First-principles data

According to PBEsol, the (11-20) face of La2YSc [R3m] (5.3 Å thick) has a density of states within about 0.2 eV of the Fermi level of 1.950 states/eV per atom.

At the r2SCAN+rVV10 level, the (010) surface of HfTiNi2 [P21/m] (5.9 Å film) shows a density of states within about 0.2 eV of the Fermi level of 1.001 states/eV per atom.

According to PBEsol+SOC, EuRhSi3 [I4mm] has a density of states within about 0.2 eV of the Fermi level of 0.966 states/eV per atom, a largest spin moment on one atom of 6.364 μB and a largest orbital moment on one atom, in size of 0.450 μB.

At the PBEsol level, the (10-10) face of IrRh2CoAl4 [R-3m] (3.6 Å thick) shows a density of states within about 0.2 eV of the Fermi level of 0.700 states/eV per atom, a spin polarisation near the Fermi level of -50.62 % and a largest spin moment on one atom of 1.123 μB.